First-principles data

hexagonal gallium(III) nitride, nearest-neighbor N$_\text{i}$–Fe$_\text{Ga}$ pair, charge +2, spin 2, about C1 symmetry, nucleus: Ga with 4 N at 1.93 to 1.96 Å, 3.18 Å from the atom with the most spin | r²SCAN on HSE06 geometries (remark: may be spin-contaminated) | nuclear quadrupole coupling constant (NQCC) of gallium-69: -8.07 MHz | spin-up minus spin-down electron count in the atom's Voronoi cell: 0.009 electrons
β-gallium(III) oxide, nearest-neighbor Zr$_\text{Ga}$–Be$_\text{Ga}$ pair, charge +1, spin 1/2, on the Ga site with 4 O at a mean 1.84 Å and the Ga site with 6 O at a mean 2.00 Å, about C1 symmetry, nucleus: Ga with 6 O at 1.92 to 2.11 Å, 2.11 Å from the atom with the most spin | PBEsol on HSE06 geometries | nuclear quadrupole coupling constant (NQCC) of gallium-69: 17.5 MHz | spin-up minus spin-down electron count in the atom's Voronoi cell: -0.006 electrons